{"compound": "β-gallia", "space_group": "C2/m, No. 12", "system": "Sr_{Ga} center, on the Ga site with 6 O neighbours at a mean 2.00 Å, net spin 2 μB at charge +1 and 1 μB at charge 0, in a metastable form at charge 0", "method": "DD-r²SCAN", "remark": "the same atoms are lower as another defect; such barriers missed their lab check, and real ones can be far lower", "Marcus electron-capture barrier, q = +1 [eV]": 1.62}
{"compound": "the gas-phase abstraction Al(C2H5)3 + F → Al(C2H4)(C2H5)2 + HF", "method": "CCSD(T)//ωB97X-D3(BJ)", "ΔH_rxn at 298 K [kJ mol⁻¹]": -204.0}